Calculated properties

r2SCAN+rVV10 run on free-standing (011) slab of monoclinic (P21/c) HfO2 with 8 cation layers, at +3% biaxial strain, bare (remark: not checked against measurements) finished: mean bond length in cation layer 1 (counted from the surface, mean of both faces) = 2.059 Å, mean bond length in cation layer 2 (counted from the surface, mean of both faces) = 2.128 Å, mean bond length in cation layer 3 (counted from the surface, mean of both faces) = 2.128 Å, mean bond length in cation layer 4 (counted from the surface, mean of both faces) = 2.139 Å
r2SCAN+rVV10 run on free-standing (001) slab of monoclinic (P21/c) Hf0.5Zr0.5O2 with 4 cation layers, Hf and Zr in alternate planes, with 2 H2O taken up on each face per 27 Å² cell (remark: not checked against measurements; sensitive to the arrangement of H) finished: mean bond length in cation layer 1 (counted from the face with the higher vacuum level) = 2.139 Å, mean bond length in cation layer 2 (counted from the face with the higher vacuum level) = 2.131 Å, mean bond length in cation layer 3 (counted from the face with the higher vacuum level) = 2.131 Å, mean bond length in cation layer 4 (counted from the face with the higher vacuum level) = 2.139 Å